Computed values

r2SCAN+rVV10 gives the reaction N-H* + Cu(dmap)2 → N-Cu(dmap)* + Hdmap (Cu(dmap)2 = bis(1-dimethylamino-2-propoxo)copper) on a-Si₃N₄ with an areal density of 4.3 per nm² for NH₂ and 4.3 per nm² for NH (simulation cell cross-section 2.33 nm²) (remark: not checked against measurements; its edge-sharing tetrahedra may be unusually reactive; one patch of a glass that a learned potential made; the slab has a lower form) a reaction energy (from the separated reactants to the adsorbed products) of -0.83 eV, a reaction energy (from the separated reactants to the separated products) of 0.23 eV and a desorption energy of the gaseous product of 1.06 eV.
r2SCAN+rVV10 gives H2 adsorbed on hydroxylated monoclinic ZrO2(-111), with 4.5 bridging OH per nm², carrying the product of O-H* + Mo(NMe2)4 → O-Mo(NMe2)3* + HNMe2 (simulation cell cross-section 1.33 nm²) (remark: a bond of the adsorbed molecule is much longer than in the gas; includes a rearrangement of the surface; the precursor's own reaction is doubtful) a shortest distance from the molecule's H to the surface's Mo of 1.74 Å, an elongation of the molecule's most stretched H-H bond on adsorption of 27 % and a net Bader charge of the adsorbed molecule of -0.22 e.
transition-state theory on rev-vdW-DF2//r2SCAN+rVV10 gives the reaction C4H9O3P* + H* + H2O → BuPO3H2 + OH* at a full inhibitor layer of butylphosphonic acid (bound by BuPO3H2 → PC4H10O3* + H*; 2.8 per nm²) on wurtzite CoO(0001) with 5.7 bridging OH per nm² (a model of cobalt's native oxide) (1.40 nm² cell, gas at 10 Pa) (remark: r2SCAN+rVV10 missed its lab check on layers' densities and losses; a higher saddle may lie on the way; an unconfirmed saddle; includes a rearrangement of the surface; other bonds change too; the loss may only thin the layer; this method nearly closes the oxide's gap; with estimated vibrations) a log10 of the net rate per site in s⁻¹, ignoring competing reactions (150 °C) of -8.5, a log10 of the net rate per site in s⁻¹, ignoring competing reactions (250 °C) of -5.5, a log10 of the net rate per site in s⁻¹, ignoring competing reactions (350 °C) of -4.0 and a log10 of the net rate per site in s⁻¹, ignoring competing reactions (450 °C) of -2.9.
rev-vdW-DF2//r2SCAN+rVV10 predicts that the reaction Ru(tmm)(CO)3 → C7H5O3Ru* + H* (by C-H scission; Ru(tmm)(CO)3 = tricarbonyl(trimethylenemethane)ruthenium) on bare Cu(110) surface (simulation cell cross-section 1.08 nm²) (remark: not checked against measurements) has a reaction energy (from the separated reactants to the adsorbed products) of -1.36 eV.
r2SCAN+rVV10 gives the reaction HfCl4 → HfCl3* + Cl* at a full inhibitor layer of butanethiol (bound by BuSH → C4H9S* + ½ H2; 5.7 per nm²), less one molecule per cell, on (0001)-oriented Ru with a (2×2) superstructure of hcp-bound O (one O per four surface Ru atoms) (simulation cell cross-section 1.76 nm²) (remark: not checked against measurements; from a constrained structure, not a true saddle; the inhibitors move aside, over an unknown barrier; the reference layer relaxed to a lower form; the top may be a constrained point on the way into the layer) a transition-state energy (relative to the separated reactants) of 0.28 eV and a shift of the transition-state energy by the inhibitor (inhibited less uninhibited surface, each at its best site) of 2.59 eV.
transition-state theory on r2SCAN+rVV10 gives MoOCl4 adsorbed on Si(100)-2×1:Cl, with a single Cl on every dimer atom (simulation cell cross-section 1.18 nm²) (remark: not checked against measurements) a log10 of the rate constant of molecular desorption in s⁻¹ (150 °C) of 12.5.
transition-state theory on optB88-vdW//r2SCAN+rVV10 predicts that the reaction [C8H17O3P]H* + Hf(NMe2)4 → [C8H17O3P]Hf(NMe2)3* + HNMe2 (Hf(NMe2)4 = tetrakis(dimethylamido)hafnium) at a full inhibitor layer of octylphosphonic acid (bound by OctPO3H2 + OH* → PC8H18O3* + H2O; 4.1 per nm²), less one molecule per cell, on amorphous SiO₂ with 4.1 OH/nm² (1.45 nm² supercell, gas pressure 10 Pa) (remark: not checked against measurements; a higher saddle may lie on the way; an unconfirmed saddle; one patch of a glass that a learned potential made; the reference layer relaxed to a lower form; the separated products may be too high; the slab has a lower form; with estimated vibrations) has a log10 of the net rate per site in s⁻¹, ignoring competing reactions (150 °C) of 4.1, a log10 of the net rate per site in s⁻¹, ignoring competing reactions (250 °C) of 3.4 and a log10 of the net rate per site in s⁻¹, ignoring competing reactions (350 °C) of 2.4.
transition-state theory on optB88-vdW//r2SCAN+rVV10 predicts that the reaction [C2H6N]* + Ru(tmm)(CO)3 → [C2H6N]Ru(tmm)(CO)2* + CO (Ru(tmm)(CO)3 = tricarbonyl(trimethylenemethane)ruthenium) at a full inhibitor layer of (dimethylamino)trimethylsilane (bound by SiMe3(NMe2) → SiC3H9* + C2H6N*; 0.8 per nm²) on bare a-HfO₂ (1.19 nm² supercell, gas pressure 10 Pa) (remark: not checked against measurements; an unconfirmed saddle; one patch of a glass that a learned potential made; with estimated vibrations) has a log10 of the net rate per site in s⁻¹, ignoring competing reactions (150 °C) of -15.2, a log10 of the net rate per site in s⁻¹, ignoring competing reactions (250 °C) of -12.2 and a log10 of the net rate per site in s⁻¹, ignoring competing reactions (350 °C) of -10.4.
r2SCAN+rVV10 gives trimethoxy(propyl)silane adsorbed on bare cubic TaN(100), distorted (simulation cell cross-section 1.54 nm²) (remark: a structure isn't fully relaxed; the ideal slab's distortion is peculiar to this cell) a shortest distance from the molecule's Si to the surface's N of 1.74 Å, a shortest distance from the molecule's O to the surface's Ta of 2.19 Å, an elongation of the molecule's most stretched Si-O bond on adsorption of 15 % and a net Bader charge of the adsorbed molecule of 0.00 e.
rev-vdW-DF2//r2SCAN+rVV10 gives HfCl4 adsorbed on a full inhibitor layer of (dimethylamino)trimethylsilane (bound by SiMe3(NMe2) → SiC3H9* + C2H6N*; 1.1 per nm²), less one molecule per cell, on Mo(110) + (2×1)-O(3-fold hollow) at θ = 1/2 (simulation cell cross-section 1.82 nm²) (remark: not checked against measurements) a molecular adsorption energy (negative if bound) of -2.17 eV.
transition-state theory on optB88-vdW//r2SCAN+rVV10 predicts that the reaction [C6H5N]H* + HfCl4 → [C6H5N]HfCl3* + HCl at a full inhibitor layer of aniline (bound by aniline → C6H6N* + ½ H2; 3.4 per nm²) on bare W-terminated (0001) WC (0.88 nm² supercell, gas pressure 10 Pa) (remark: not checked against measurements; from a constrained structure, not a true saddle; the layer has a lower form; the products lie above the transition state; with estimated vibrations) has a log10 of the net rate per site in s⁻¹, ignoring competing reactions (150 °C) of -4.8, a log10 of the net rate per site in s⁻¹, ignoring competing reactions (250 °C) of -4.0 and a log10 of the net rate per site in s⁻¹, ignoring competing reactions (350 °C) of -3.4.
transition-state theory on rev-vdW-DF2//r2SCAN+rVV10 predicts that the reaction Mo(CO)6 → MoC5O5* + CO* on clean NiSi(010) (Pnma setting, b the shortest axis) (1.13 nm² supercell, gas pressure 10 Pa) (remark: this method missed its lab check on sticking probabilities; the product can fall back, so it assumes a further step that takes 1 s; the slab has a lower form) has a log10 of the net rate per site in s⁻¹, ignoring competing reactions (150 °C) of -0.1, a log10 of the net rate per site in s⁻¹, ignoring competing reactions (250 °C) of -0.2, a log10 of the net rate per site in s⁻¹, ignoring competing reactions (350 °C) of -0.4 and a log10 of the net rate per site in s⁻¹, ignoring competing reactions (450 °C) of -1.8.
r2SCAN+rVV10 gives bis(acetylacetonato)dioxomolybdenum adsorbed on a full inhibitor layer of aniline (bound by aniline → C6H6N* + ½ H2; 2.7 per nm²), less one molecule per cell, on bare W(110) surface (simulation cell cross-section 1.48 nm²) (remark: not checked against measurements) a molecular adsorption energy (negative if bound) of -4.92 eV.
transition-state theory on r2SCAN+rVV10 (no better than guessing on published processes) predicts that the initial uptake of bis(cyclopentadienyl)ruthenium with no inhibitor on bare Ru(0001) versus dried amorphous SiO2, with strained, exposed Si and 1.4 free OH per nm² (precursor at 10 Pa) (remark: this method missed its lab check on sticking probabilities; first steps on ideal surfaces, not a film's selectivity; one patch of a glass that a learned potential made; the limits are for a further step that takes 1 s or no time; the slab has a lower form; this approach missed its lab check on selectivity; uptake on Ru(0001) may be too high) has a lower limit of log10 of the uptake rate on Ru(0001) over that on dried SiO2 (150 °C) of 7.5, a lower limit of log10 of the uptake rate on Ru(0001) over that on dried SiO2 (250 °C) of 6.9, a lower limit of log10 of the uptake rate on Ru(0001) over that on dried SiO2 (350 °C) of 6.5, a upper limit of log10 of the uptake rate on Ru(0001) over that on dried SiO2 (150 °C) of 17.0, a upper limit of log10 of the uptake rate on Ru(0001) over that on dried SiO2 (250 °C) of 16.8 and a upper limit of log10 of the uptake rate on Ru(0001) over that on dried SiO2 (350 °C) of 15.6.
optB88-vdW//r2SCAN+rVV10 gives bis(ethylcyclopentadienyl)ruthenium adsorbed on a full inhibitor layer of butanoic acid (bound by nPrCOOH → C4H7O2* + ½ H2; 5.6 per nm²), less one molecule per cell, on bare (100) face of TiN (simulation cell cross-section 1.78 nm²) (remark: not checked against measurements) a molecular adsorption energy (negative if bound) of -0.95 eV.
transition-state theory on HSE06-D3(BJ)//r2SCAN+rVV10 predicts that the reaction RuCp2 → C10H9Ru* + H* (by C-H scission, and then H2O leaves to the gas, taking the surface's OH with it; RuCp2 = bis(cyclopentadienyl)ruthenium) on amorphous MoO3 with 4.1 OH per nm² (a model of molybdenum's native oxide) (1.46 nm² cell, gas at 10 Pa) (remark: r2SCAN+rVV10 missed its lab check on sticking probabilities; a lower path may exist; a spin crossing wasn't calculated; a structure isn't fully relaxed; an electron probably moves on adsorption; from a constrained structure, not a true saddle; its electronic state is in doubt; one patch of a glass that a learned potential made; the adsorbed molecule is an ion; the path was followed in a higher electronic state; with estimated vibrations) has a Arrhenius activation energy of the reaction from the adsorbed state (250 °C) of 1.91 eV and a log10 of the rate constant of the reaction from the adsorbed state in s⁻¹ (250 °C) of -6.3.
transition-state theory on rev-vdW-DF2//r2SCAN+rVV10 (no better than guessing on published processes) gives the initial uptake of bis(acetylacetonato)dioxomolybdenum with no inhibitor on amorphous WO3 with 4.1 OH per nm² (a model of tungsten's native oxide) versus amorphous Si3N4 with 4.3 NH2 and 4.3 NH per nm² (precursor partial pressure 10 Pa) (remark: this method missed its lab check on sticking probabilities; first steps on ideal surfaces, not a film's selectivity; one patch of a glass that a learned potential made; the slab has a lower form; this approach missed its lab check on selectivity; uptake on Si3N4 may be too low; uptake on oxidised W is rough) a log10 of the uptake rate on oxidised W over that on Si3N4 (150 °C) of -0.7.
transition-state theory on r2SCAN+rVV10 predicts that H2 adsorbed on a full inhibitor layer of butyl(dimethylamino)dimethylsilane (bound by SiMe2(nBu)(NMe2) + H* → SiC6H15* + C2H7N; 2.7 per nm²) on amorphous Al₂O₃ with 7.2 OH/nm² (1.11 nm² supercell, gas pressure 10 Pa) (remark: this method missed its lab check on layers' densities and losses; one patch of a glass that a learned potential made; the slab has a lower form) has a log10 of the equilibrium fractional coverage by the intact molecule, ignoring reactions (250 °C) of -9.1.
transition-state theory on r2SCAN+rVV10 gives (1-ethyl-1,4-cyclohexadiene)(ethylbenzene)ruthenium adsorbed on amorphous Si2N2O with 1.7 NH2, 3.4 OH and 3.4 NH per nm² (1.18 nm² cell) (remark: not checked against measurements; one patch of a glass that a learned potential made; the slab has a lower form) a Arrhenius activation energy of molecular desorption (250 °C) of 0.87 eV, a log10 of the prefactor of molecular desorption in s⁻¹ (250 °C) of 18.2, a log10 of the rate constant of molecular desorption in s⁻¹ (150 °C) of 7.9, a log10 of the rate constant of molecular desorption in s⁻¹ (250 °C) of 9.9, a log10 of the rate constant of molecular desorption in s⁻¹ (350 °C) of 11.2 and a log10 of the rate constant of molecular desorption in s⁻¹ (450 °C) of 12.1.
transition-state theory on HSE06-D3(BJ)//r2SCAN+rVV10 predicts that the reaction Ru(chd)(CO)2* + H2 → RuH(CO)2(chd·H)* on AlN(0001), with NH2 on three in four of the top Al atoms and NH3 on the rest, carrying the product of Ru(chd)(CO)3 → Ru(chd)(CO)2* + CO (1.00 nm² supercell, gas pressure 10 Pa) (remark: not checked against measurements; the polar slab has an unscreened field; the surface rearranged as it relaxed) has a log10 of the rate constant of the reaction from the adsorbed state in s⁻¹ (250 °C) of 8.8.
transition-state theory on r2SCAN+rVV10 gives the reaction HfCl4 → HfCl3* + Cl* at a full inhibitor layer of (dimethylamino)trimethylsilane (bound by SiMe3(NMe2) → SiC5H14N* + ½ H2; 2.0 per nm²) on bare Rh(111) (0.99 nm² cell, gas at 10 Pa) (remark: not checked against measurements; from a constrained structure, not a true saddle; r2SCAN+rVV10's magnetism here may be an artefact; the inhibitors move aside, over an unknown barrier; the product can fall back, so it assumes a further step that takes 1 s; the rate leaves out the wait in a deeper state, so may be far too fast; the top may be a constrained point on the way into the layer; with estimated vibrations) a log10 of the net rate per site in s⁻¹, ignoring competing reactions (150 °C) of 1.2, a log10 of the net rate per site in s⁻¹, ignoring competing reactions (250 °C) of 0.4 and a log10 of the net rate per site in s⁻¹, ignoring competing reactions (350 °C) of -1.5.
r2SCAN+rVV10 gives the reaction Ru(tmm)(CO)3 → RuC7H6O3* (in which the surface's O-H bond parts; Ru(tmm)(CO)3 = tricarbonyl(trimethylenemethane)ruthenium) on hydroxylated hexagonal La2O3(0001), with 10.0 OH per nm² (1.20 nm² cell) (remark: the slab has a lower form; the surface has many forms, and lower ones may exist) a C-O distance at the transition state (a bond that the reaction forms) of 1.95 Å, a O-H distance at the transition state (a bond that the reaction breaks) of 1.00 Å, a lower bound on the transition state's imaginary frequency of 212 cm-1 and a zero-point correction to the transition-state energy (relative to the separated reactants) of 0.00 eV.
transition-state theory on HSE06-D3(BJ)//r2SCAN+rVV10 predicts that the reaction Mo(C6H6)* + H2 → Mo(H2)* + C6H6 (with the co-reactant's H-H bond parted) on a-TiO₂ slab with 4.1 OH per nm² following Mo(C₆H₆)₂ → Mo(C₆H₆)(ads) + C₆H₆(g) (1.46 nm² supercell, gas pressure 10 Pa) (remark: not checked against measurements; a lower path may exist; a spin crossing wasn't calculated; one patch of a glass that a learned potential made; the adsorbed product is no minimum; the precursor's own reaction is doubtful) has a log10 of the net rate per site in s⁻¹, ignoring competing reactions (150 °C) of -9.5, a log10 of the net rate per site in s⁻¹, ignoring competing reactions (250 °C) of -7.1, a log10 of the net rate per site in s⁻¹, ignoring competing reactions (350 °C) of -5.5 and a log10 of the net rate per site in s⁻¹, ignoring competing reactions (450 °C) of -4.4.